Computed values

crystal & space group & method & remark & result \\
\hline
hexagonal GaN(10-10)/MgCN$_{2}$(01-12) interface & - & r2SCAN+rVV10 with HSE06 band edges & - & valence offset (film less substrate) 0.668 eV; conduction offset (film less substrate) -1.16 eV \\
film of TiSi$_{2}$(111) [Fddd] on MgSb$_{2}$O$_{6}$(100) & - & r2SCAN+rVV10 & - & shortest distance across 1.63 Å; interface dipole -1.46 eV \\
Rh(100)–ML MoS$_{2}$ interface & - & r2SCAN+rVV10 with HSE06 band edges & this method failed a lab check: a barrier's change between two contacts, against spectra & electron barrier 0.880 eV; hole barrier 1.20 eV \\
P-3m1 MgCl2(0001) on C2/c SrSiO3(10-1) & - & r2SCAN+rVV10 with HSE06 band edges & - & valence offset (film less substrate) 0.621 eV; conduction offset (film less substrate) 1.17 eV \\
film of CaS(100) on MgAs$_{4}$(101) & - & r2SCAN+rVV10 & - & work of separation 0.492 J/m²; shortest distance across 2.35 Å; interface dipole -1.27 eV \\
Fm-3m Li2S(111) on Fm-3m LiF(100) & - & r2SCAN+rVV10 & - & work of separation 0.338 J/m²; shortest distance across 2.00 Å; interface dipole 0.336 eV \\
Te$_{2}$SeO$_{7}$ & Pmn2$_{1}$ & r²SCAN & - & electronic permittivity by r2SCAN 4.01 \\
Hg$_{4}$Al$_{6}$Te$_{13}$ & I-43m & HSE06 & - & theoretical band gap 0.63 eV \\
SiGe(001) contacted by ScGe & - & r²SCAN & - & interface energy 0.896 J/m² \\
film of KCl(110) on AgAlTe$_{2}$(110), fit 2 & - & r2SCAN+rVV10 & - & work of separation 0.485 J/m²; shortest distance across 2.31 Å; interface dipole -1.94 eV \\
P42/mnm MgF2(101) on P42/mnm GeO2(101), fit 2 & - & r2SCAN+rVV10 with HSE06 band edges & - & valence offset (film less substrate) -3.08 eV; conduction offset (film less substrate) 2.80 eV \\
P4/nmm BiOCl(001) on Pa-3 MgSe2(100) & - & r2SCAN+rVV10 with HSE06 band edges & - & valence offset (film less substrate) -2.57 eV; conduction offset (film less substrate) -1.87 eV \\
Fm-3m Xe(100) on P4/mmm K2PtCl4(001) & - & r2SCAN+rVV10 & - & work of separation 0.114 J/m²; shortest distance across 3.60 Å; interface dipole 0.261 eV \\
CsBr(110)/CsGeI$_{3}$(11-20) interface & - & r2SCAN+rVV10 with HSE06 band edges & - & valence offset (film less substrate) -0.868 eV; conduction offset (film less substrate) 3.63 eV \\
Ca$_{3}$Ir/a-HfO$_{2}$ & - & r²SCAN & a learned potential made the glass; this method failed a lab check: effective work function on HfO₂ & effective work function 3.22 eV \\
ZnO(10-10)/monoclinic HfZrO$_{4}$(001) [ferroelectric hafnia (100)] interface, fit 3 & - & r2SCAN+rVV10 with HSE06 band edges & - & valence offset (film less substrate) 1.23 eV; conduction offset (film less substrate) -1.97 eV \\